First-principles data

Compound	System	Functional	Remark	net Bader charge of the reacting Si atom at the TS [e]
amorphous SiO₂ film surface with an areal OH density of 4.1/nm²	reaction O-H* + SiH3(NSi2H6) → O-SiH2(NSi2H6)* + H2, 1.45 nm² surface unit cell	r2SCAN+rVV10	one patch of a glass that a learned potential made; the slab has a lower form	3.00